Calculated properties

## tetragonal AgO (P42/mmc), (001) biaxial strain, ε∥ = +1.6%, ε⊥ = 0
GGA-PBEsol results
lowest ω_opt(Γ) (< 0 if imaginary): 121.5 cm^-1

## hexagonal BeNaAs (P63/mmc), initial structure: P63/mmc
PET-MAD-S 1.6 (machine-learned potential) results
formation enthalpy: -0.54 eV atom⁻¹

## tetragonal ordered GaP0.5Sb0.5 (P-4m2), under biaxial strain of +1% in the (001) plane
PET-OMAD-S (machine-learned potential) results
lowest ω_opt(Γ) (< 0 if imaginary): 74.58 cm^-1

## cubic InCu2Ag (F-43m)
GGA-PBEsol results
mean density of states in a window of roughly ±0.2 eV centred on EF: 0.267 states/eV per atom
average Fermi velocity: 12.82 10⁵ m/s

## ZrSi3O8 (R3m)
GGA-PBEsol results
formation enthalpy: -2.91 eV atom⁻¹

## BiSbS3, 2D form
MACE-MPA-0 (machine-learned potential) results
remark: without LO-TO splitting
top zone-centre optical mode: 302 cm^-1

## SbI3, 2D form, isotropic in-plane strain of -1.6%
PET-OMat-S (machine-learned potential) results
remark: without LO-TO splitting
top zone-centre optical mode: 172 cm^-1

## trigonal Sb6TeSe5 (P3m1)
GGA-PBEsol results
remark: doubtful: it includes the strain energy of another functional's geometry
formation enthalpy: -0.20 eV atom⁻¹

## rhombohedral AuCoSi2As2 (R3m)
GGA-PBEsol results
formation enthalpy: -0.02 eV atom⁻¹

## tetragonal MnLa2Ba2O6 (I4/mmm)
GGA-PBE results
maximum spin magnetic moment on a single atom: 3.588 μB

## triclinic AlScGa4In2O12 (P1)
MACE-MPA-0 (machine-learned potential) results
remark: doubtful: it relaxed to a cell whose proportions differ from the given one's by over 8%
volume per atom: 11.9 Å^3/atom

## In3AlN4 (Pm), -1.5% uniaxial strain along [010]
GGA-PBE results
volume per atom: 14.4 Å^3/atom

## tetragonal Pb2AuZr (P4/nmm)
GGA-PBE results
mean density of states in a window of roughly ±0.2 eV centred on EF: 0.582 states/eV per atom

## ZnGeO2 (P4mm), on the lattice of SnGeO2
rev-vdW-DF2 results
⟨dNN⟩: 2.010 Å
mean bond length between the Zn site and its 4 nearest neighbours: 1.981 Å

## monoclinic GaIn5P2As4 (Cm)
PET-OMAD-S+D3(BJ) (machine-learned potential) results
Debye temperature (elastic): 254.3 K

## InCl3, 2D form, lattice fixed to that of InBr3
PBE0@PBE results
EA: 3.93 eV